Crystal  Symmetry  Case  Theory  Remark  Result
Pb₂CdSnSe₄(11-20) surface  R3m  film thickness 6.3 Å  DFT (PBEsol)  -  ionization potential (IP) 4.54 eV
ordered GaSe₀.₅S₀.₅  R3m  2D sheet, 3L  r2SCAN meta-GGA  doubtful  EA 3.57 eV
Sc₂Bi₂Sb₂Te₉  -  2D sheet  r2SCAN meta-GGA  -  calculated largest spacing between adjacent energy levels near the Fermi level 1.125 eV; calculated E_gap (HOMO-LUMO) 1.125 eV
W5S7Se3  -  sheet  TASK  doubtful  EA 3.37 eV
ordered ScP₀.₅As₀.₅  R-3m  neutral Li in an interstitial position (Liᵢ), 28-atom simulation cell, with respect to the elemental phases  r2SCAN meta-GGA  -  formation enthalpy 0.61 eV
MgTi₄N₅(001) surface  Immm  film thickness 7.5 Å  HISS  -  electron work function 3.14 eV
YAgAl  P-6m2  (11-20) surface, 9.1 Å film  HSE06 hybrid DFT  doubtful: it includes the strain energy of another functional's geometry  E_surf 1.40 J m-2
AgNCO  P2₁/m  2D sheet, layer count 1  r²SCAN+D4  -  ionization potential (IP) 7.32 eV
Rb₂TiBr₄I₂(110) surface  C2/m  film thickness 12.4 Å  r2SCAN meta-GGA  -  ionization potential (IP) 6.12 eV
CaRhSn₂  Cmcm  -  DFT (PBEsol)  -  average DOS within approximately ±0.2 eV of the Fermi level 0.403 states/eV per atom
CuAu-type NiPt  -  Ti-on-Ni substitution (TiNi), on 1 of 16 sublattice sites  r²SCAN+rVV10  -  average DOS within approximately ±0.4 eV of the Fermi level 0.993 states/eV per atom; spin polarisation near the Fermi level -57.64 %; total magnetization of the cell 18.14 μB; largest single-site spin moment (m_max) 0.959 μB
La3Ni4Si2  C2/m  (010) surface, 8.0 Å film  HSE12  -  electron work function 3.47 eV
Al₄GaP₃As₂  Cm  neutral As-on-P antisite defect (AsP) (site 1 of 3), 30-atom simulation cell  r2SCAN meta-GGA  -  mean radial displacement of the defect's first coordination shell (positive outward) 0.058 angstrom; maximum host-atom displacement 0.060 angstrom
Sc₃Sn  Pm-3m  -  DFT (PBEsol)  -  average DOS within approximately ±0.4 eV of the Fermi level 1.550 states/eV per atom; G_VRH 33.66 GPa; polycrystalline Young's modulus (Hill) 87.04 GPa; C11 100.7 GPa; C12 54.82 GPa; C44 43.55 GPa
Ta₃WRu₂(101) surface  P4/mmm  film thickness 12.0 Å  GAM  -  average DOS within approximately ±0.2 eV of the Fermi level 0.835 states/eV per atom
chalcopyrite CuBSe₂  -  Mn-on-B substitution (MnB), on 1 of 10 sublattice sites  HSE06 hybrid DFT  -  calculated largest spacing between adjacent energy levels near the Fermi level 2.084 eV; calculated E_gap (HOMO-LUMO) 0.000 eV; total magnetization of the cell 4 μB; largest single-site spin moment (m_max) 4.283 μB
SrLaPt₂As₂(11-20) surface  P-3m1  film thickness 6.4 Å  HSE06 hybrid DFT  doubtful: it includes the strain energy of another functional's geometry  E_surf 1.16 J m-2
δ-WN  P-6m2  Cr-on-W substitution (CrW), on 1 of 18 sublattice sites  r2SCAN meta-GGA  doubtful: the cell may not be fully relaxed  average nearest-neighbor distance at the 6-coordinate dopant site 2.227 angstrom
CoPt₃Cu₃(11-20) surface  R3m  film thickness 4.0 Å  r2SCAN meta-GGA  -  net spin moment 0.51 Bohr magnetons per atom
Sr3Bi2Se6  R-3m  Sn substituting for Bi, 1 in 6  r²SCAN+D3(BJ)  -  substitutional energy 0.52 eV
ScCuOS  P4/nmm  (101) surface, 9.9 Å film  MACE-MPA-0+D3(BJ) (machine-learned potential)  -  E_surf 1.07 J m-2
HfTi₆Sn₄(10-11) surface  R-3m  film thickness 14.3 Å  r2SCAN meta-GGA  -  electron work function 3.82 eV
AuInTe2  Pccm  -  PET-OMat-S+D3(BJ) (machine-learned potential)  doubtful: it relaxed to a cell whose proportions differ from the given one's by over 8%  min. optical phonon freq. at Γ (imag. as negative) 17.33 cm^-1
HfPd₉Bi₂  P4/mmm  neutral vacant Pd site (VPd) (site 2 of 4), 24-atom simulation cell  r2SCAN meta-GGA  -  mean radial displacement of the defect's first coordination shell (positive outward) -0.021 angstrom; maximum host-atom displacement 0.088 angstrom
Y5SnSe4  I4/m  (100) surface, 4.6 Å film  HSE06 hybrid DFT  doubtful  average DOS within approximately ±0.2 eV of the Fermi level 0.297 states/eV per atom
TiNb₂Si₃Ge₃  C2  -  r²SCAN+SOC  -  average DOS within approximately ±0.4 eV of the Fermi level 0.283 states/eV per atom; alloy formation enthalpy from the C222 parent compounds TiNb₂Ge₆ and TiNb₂Si₆ 23.76 meV per atom
CoNi₂Cu(110) surface  P4/mmm  film thickness 3.5 Å  r2SCAN meta-GGA  -  calculated band gap 0.00 eV
UPt(11-20) surface  R-3m  film thickness 8.5 Å  DFT (PBEsol)  -  E_surf 1.87 J m-2
Hf₃S₂SeTe₃  Cm  neutral vacant Te site (VTe) (site 3 of 3), 27-atom simulation cell, with respect to the elemental phases  r2SCAN meta-GGA  doubtful: it includes the strain energy of another functional's geometry  formation enthalpy 3.09 eV
Li₅CuO₄  C2/m  -  PBEsol+U+D3(BJ)  -  me* 1.11 m0
Ir₂Co₂PtAl₅  C2/m  neutral Pt-on-Ir antisite defect (PtIr), 30-atom simulation cell, with respect to the elemental phases  rMS-RPBEl  doubtful: it includes the strain energy of another functional's geometry  formation enthalpy -0.15 eV
Rh₂PdSn(100) surface  I4/mmm  film thickness 6.1 Å  mBEEF  -  average DOS within approximately ±0.2 eV of the Fermi level 1.153 states/eV per atom